Computed values

CdCrHf2 in P4/mmm; RPA@r²SCAN; energy of formation 0.02 eV per atom
AuAgLi4Sb2 in P-4m2, superlattice with a 2 + 2 repeat; PET-MAD-S 1.6 (machine-learned potential); energy of formation -0.54 eV per atom
NiNb in P4/mmm; LDA (remark: doubtful: it includes the strain energy of another functional's geometry); energy of formation -0.16 eV per atom [measured: NiNb (phase not stated): formation enthalpy = -45.2 kJ/mol, or -0.234 eV/atom]
VRuCoPt in Pmmm; RPA@r²SCAN; energy of formation -0.30 eV per atom
zinc carbodiimide in R-3m; PET-OMAD-S (machine-learned potential); energy of formation -0.08 eV per atom
NpAlGa in P6/mmm, 2 + 2 superlattice; MACE-MPA-0 (machine-learned potential); energy of formation -0.14 eV per atom
Bi2In4NiCuPd2 in P3m1, superlattice with a 2 + 2 repeat; PBEsol; energy of formation -0.15 eV per atom
cubic Laves phase Cr2Nb; LDA; energy of formation -0.03 eV per atom [measured: formation enthalpy = -20.9 kJ/mol (cubic, 298 K)]